polar orthorhombic HfO2 [Pca21], nearest-neighbor Y_Hf–Vac_O pair, charge 0, spin 1/2, on the O site with 3 Hf at a mean 2.10 Å, about C1 symmetry, nucleus: Y with 7 O at 2.21 to 3.01 Å, part of the defect, 3.79 Å from the atom with the most spin / r2SCAN on HSE06 geometries (remark: hardly checked against measurements for such a metal; the electron may be partly the host's own; the isotropic part lacks core polarization) / isotropic ⁸⁹Y hyperfine coupling a -78.6 MHz / axial ⁸⁹Y hyperfine coupling b (A∥ = a + 2b) -7.08 MHz
LiF surface with (100) orientation, ligand transfer F* + SiI(CH3)3 → I* + SiF(CH3)3, which hands I to a top Li atom (originally bonded to 5 F), 1.18 nm^2 surface supercell / r2SCAN+rVV10 (remark: this method missed its lab check on barriers; the product has a lower form) / overall barrier (largest rise from any state to a later one, desorption included) 1.59 eV
rutile SnO2, point defect Cu_Sn, charge 0, spin 3/2, about C2v symmetry, nucleus: Sn with 6 O at 2.05 to 2.09 Å, 3.15 Å from the atom with the most spin, mean of 2 alike / r2SCAN on HSE06 geometries (remark: the ground state is unsure; the isotropic part lacks core polarization) / isotropic ¹¹⁹Sn hyperfine coupling a 78.7 MHz / axial ¹¹⁹Sn hyperfine coupling b (A∥ = a + 2b) -1.15 MHz
bare Ir(100) slab, recoil ejection of Ir from the surface, surface-normal outward recoil of the topmost Ir (8 Ir-Ir bonds to the surface), lateral cell 1.18 nm², 0 K / RPBE on r2SCAN geometries (remark: the same calculation in r2SCAN missed its lab check on differences between elements' cohesive energies) / frozen-atom removal energy (to take neutral Ir far away with every atom frozen) 7.18 eV
rocksalt PbSe [Fm-3m], point defect C_i / DD-RSH-CAM / distance from the C atom to its nearest neighbour, Se (charge +2) 1.98 Å / distance from the C atom to its nearest neighbour, Se (charge +1) 1.80 Å / distance from the C atom to its nearest neighbour, Se (charge 0) 1.83 Å / distance from the C atom to its nearest neighbour, Se (charge -2) 1.91 Å
Cl/Al(110) at a coverage of 1.1 atoms/nm², recoil ejection of Cl from the surface, outward normal impulse on an outermost chlorine atom bound to 1 surface aluminum atom, 0.90 nm² simulation cell at 0 K / r2SCAN molecular dynamics (remark: not checked against measurements; the fragment may still share charge with the slab where its flight was stopped) / outward kinetic energy left to the Cl once it has escaped (estimated after a recoil of 4.867 eV) 0.04 eV
cleavage of the Ge–Si bond by HF in water for the Ge(SiH3)(OH)2-SiH3 cluster model of SiGe, no additional explicit waters, 1 M etchant, direct pathway without adduct formation / ωB97M-V/C-PCM//B3LYP-D4 (remark: this method missed its lab check; the change with temperature is unreliable; ωB97M-V's barriers for Ge and SiGe are far above those from measured etch rates) / log10 of the Eyring rate per bond in s⁻¹ (80 °C, 1 mol/L of etchant) -14.1
Nb4N3 [I4/mmm], F at a vacancy trap on the Nb sublattice, most stable of the nonequivalent Nb vacancy sites / RPBE on rescaled r2SCAN geometries (remark: not checked against measurements; the lowest interstitial has a host atom off its site, which may take a high barrier to reach) / log10 of the vacancies per host atom needed to trap half of the F (100 °C) -24.5 / log10 of the vacancies per host atom needed to trap half of the F (400 °C) -13.6 / log10 of the vacancies per host atom needed to trap half of the F (800 °C) -8.5